DFT results

At the harmonic transition-state theory on optB88-vdW//rev-vdW-DF2 level, the reaction RuO4* → RuO3* + O* on Al-terminated RuAl(100) precovered with 2.8 CH3 per nm² (1.07 nm² cell) (remark: the same calculation in rev-vdW-DF2 missed its lab check on clean surfaces' barriers; the surface itself rearranges; the barrier may be too high, as the path starts above the reactants' lowest state; may be too fast, as any rise to the separated fragments isn't counted) shows a decadic logarithm of the forward rate coefficient in s⁻¹ at 200 °C of 2.5, a decadic logarithm of the forward rate coefficient in s⁻¹ at 300 °C of 4.4 and a decadic logarithm of the forward rate coefficient in s⁻¹ at 400 °C of 5.8.
According to PBEsol + Boltzmann transport with a constant mean free path, hexagonal B4HfIr3 (P6_3/m, #176) (r2SCAN-relaxed structure) (remark: the same calculation in r2SCAN missed its lab check; so anisotropic that a polycrystal's value can lie far from the mean) has an apparent charge-carrier density from the modulus of the mean Hall constant at 295 K of 1.61 ×10²² cm⁻³ and a Hall mobility per nm of mean free path at 295 K of 1.96 cm2/V·s.
At the ωB97M-V//r²SCAN+rVV10 level, the reaction Ru(tmm)(CO)3 → Ru(tmm)(CO)2* + CO (Ru(tmm)(CO)3 = tricarbonyl(trimethylenemethane)ruthenium) on amorphous SiO2 film surface with an areal OH density of 4.1/nm² (lateral cell area: 1.45 nm²) (remark: r2SCAN+rVV10 missed its lab check on barriers; one patch of a glass that a learned potential made; the adsorbed and transition states count from slightly different forms of the surface; the saddle may be that of another motion; the slab has a lower form) shows a barrier height measured from the adsorbed state of 1.73 eV.
According to RPBE on r²SCAN+rVV10 geometries, single Sb atom on freestanding 1T-TiS2 monolayer with one S vacancy in the top S layer (remark: the same calculation in r2SCAN+rVV10 missed its lab check) has an E_ads at the most favorable site, referenced to the isolated atom, positive for binding of 1.67 eV, an energy at the penetration transition state, referenced to the free atom of 1.18 eV, an energy of the lowest-energy site referenced to the adatom on the pristine sheet of -0.48 eV and an energy change from an adatom on the pristine sheet to the transition state for crossing the sheet of 2.37 eV.